DFT results

Compound & Space group & Method & Result \\
\hline
Zr$_4$SbN$_2$S & P$\bar{6}$m2 & r2SCAN & unscreened Drude plasma energy 3.84 eV; smallest principal Drude plasma energy ħω_p 2.97 eV; energy of the lowest plasmon mode 18.56 eV; plasmonic quality factor −ε$_1$/ε$_2$ at 633 nm 0.29; percentage of solar radiation absorbed by an opaque slab 41 %; luminous transmittance of a 10 nm thick film 26 % \\
La2Ru2Ge2C & C2/m & r2SCAN & unscreened Drude plasma energy 2.76 eV; smallest principal Drude plasma energy ħω_p 2.02 eV; energy of the lowest plasmon mode 14.55 eV; percentage of solar radiation absorbed by an opaque slab 52 %; luminous transmittance of a 10 nm thick film 29 %; spectral extent of optical hyperbolicity 0.00 eV \\
Pd$_5$CuGe & C2/c & r2SCAN & unscreened Drude plasma energy 3.94 eV; smallest principal Drude plasma energy ħω_p 3.39 eV; plasmonic quality factor −ε$_1$/ε$_2$ at 633 nm 0.40; percentage of solar radiation absorbed by an opaque slab 35 %; luminous transmittance of a 10 nm thick film 23 %; spectral extent of optical hyperbolicity 0.00 eV \\
Ba2Ca3Si7 & P-62m & r2SCAN & unscreened Drude plasma energy 2.34 eV; smallest principal Drude plasma energy ħω_p 1.01 eV; energy of the lowest plasmon mode 12.27 eV; percentage of solar radiation absorbed by an opaque slab 58 %; luminous transmittance of a 10 nm thick film 36 %; spectral extent of optical hyperbolicity 0.20 eV \\
Y$_3$ZnAl$_3$Sn$_2$ & P$\bar{6}$2m & r2SCAN & unscreened Drude plasma energy 3.17 eV; smallest principal Drude plasma energy ħω_p 3.07 eV; energy of the lowest plasmon mode 14.08 eV; percentage of solar radiation absorbed by an opaque slab 43 %; luminous transmittance of a 10 nm thick film 15 %; spectral extent of optical hyperbolicity 0.00 eV \\
NiCoTe4 & C2/m & r2SCAN+rVV10 & unscreened Drude plasma energy 4.13 eV; smallest principal Drude plasma energy ħω_p 3.06 eV; energy of the lowest plasmon mode 18.54 eV; plasmonic quality factor −ε$_1$/ε$_2$ at 633 nm 0.16; percentage of solar radiation absorbed by an opaque slab 42 %; luminous transmittance of a 10 nm thick film 24 % \\
ZrPt$_7$ & I4/mmm & r2SCAN & unscreened Drude plasma energy 4.18 eV; smallest principal Drude plasma energy ħω_p 2.94 eV; plasmonic quality factor −ε$_1$/ε$_2$ at 633 nm 0.40; percentage of solar radiation absorbed by an opaque slab 32 %; luminous transmittance of a 10 nm thick film 18 %; spectral extent of optical hyperbolicity 0.00 eV \\
Ba2SrAg2 & P4/mbm & r2SCAN & unscreened Drude plasma energy 2.23 eV; energy of the lowest plasmon mode 4.55 eV; width Δ(ħω) of the transparency band above the plasmon 0.00 eV; plasmonic quality factor −ε$_1$/ε$_2$ at 633 nm 0.93; percentage of solar radiation absorbed by an opaque slab 39 %; luminous transmittance of a 10 nm thick film 51 % \\
Y$_3$RuZn$_2$ & P4/mmm & r2SCAN & unscreened Drude plasma energy 4.67 eV; smallest principal Drude plasma energy ħω_p 4.33 eV; energy of the lowest plasmon mode 12.95 eV; percentage of solar radiation absorbed by an opaque slab 46 %; luminous transmittance of a 10 nm thick film 26 %; spectral extent of optical hyperbolicity 0.00 eV \\
VPd$_4$Al & P4/mmm & r2SCAN & unscreened Drude plasma energy 4.46 eV; plasmonic quality factor −ε$_1$/ε$_2$ at 633 nm 0.53; percentage of solar radiation absorbed by an opaque slab 33 %; luminous transmittance of a 10 nm thick film 24 %; average interband contribution to Im(ε) in the 800–2500 nm range 51 \\
SrPdAu$_2$ & R$\bar{3}$m & r2SCAN & unscreened Drude plasma energy 4.16 eV; smallest principal Drude plasma energy ħω_p 3.66 eV; energy of the lowest plasmon mode 9.18 eV; plasmonic quality factor −ε$_1$/ε$_2$ at 633 nm 0.40; percentage of solar radiation absorbed by an opaque slab 38 %; luminous transmittance of a 10 nm thick film 33 % \\
Sc2FeSnC & P4/mmm & r2SCAN & unscreened Drude plasma energy 2.76 eV; smallest principal Drude plasma energy ħω_p 2.57 eV; energy of the lowest plasmon mode 15.44 eV; percentage of solar radiation absorbed by an opaque slab 50 %; luminous transmittance of a 10 nm thick film 30 %; spectral extent of optical hyperbolicity 0.00 eV \\